Formula & Symmetry & Theory & Result \\
\hline
TbNiSi2 & Cmcm & r2SCAN & absorption cross section per unit volume of a small sphere in water from 400 to 700 nm 15 μm²/μm³; absorption cross section per unit volume of a small sphere in water from 700 to 1350 nm 7.5 μm²/μm³ \\
HoPdGe & Pmmn & r2SCAN & Ho 5d PDOS per atom integrated over occupied states 2.1; band center ε_5d − EF of occupied Ho states -2.82 eV; Pd 4d PDOS per atom integrated over occupied states 9.2; band center ε_4d − EF of occupied Pd states -3.63 eV; Ge 4s PDOS per atom integrated over occupied states 1.3; band center ε_4s − EF of occupied Ge states -9.01 eV \\
Cu4Te2SeS & I-42m & r2SCAN & luminous transmittance of a 10 nm thick film 85 %; width of the hyperbolic region 0.00 eV; mean imaginary part of the interband dielectric function from 800 to 2500 nm 24 \\
Ti3NbGa2 & P-3m1 & r2SCAN & Ga 4p PDOS per atom integrated over occupied states 2.6; band center ε_4p − EF of occupied Ga states -2.40 eV \\
Re2O13S2 & Pba2 & r2SCAN+rVV10 & ⟨q_Bader⟩(Re) 3.04 e; ⟨q_Bader⟩(S) 4.06 e; ⟨q_Bader⟩(O) -1.09 e \\
Ca2TlCs3Cl9 & P-3m1 & r2SCAN+rVV10 & electron effective mass in the ab plane 6.3 mₑ; electron effective mass along the c axis 26 mₑ \\
Ga3Rh2Sr2 & C2/m & r2SCAN & absorption cross section per unit volume of a small sphere in water from 400 to 700 nm 20 μm²/μm³; absorption cross section per unit volume of a small sphere in water from 700 to 1350 nm 7.6 μm²/μm³ \\
CuPt2Cr & P4/mmm & r2SCAN & Cr 3d PDOS per atom integrated over occupied states 4.9; band center ε_3d − EF of occupied Cr states -2.05 eV; Pt 5d PDOS per atom integrated over occupied states 9.0; band center ε_5d − EF of occupied Pt states -3.62 eV; Cu 3d PDOS per atom integrated over occupied states 9.7; band center ε_3d − EF of occupied Cu states -2.69 eV \\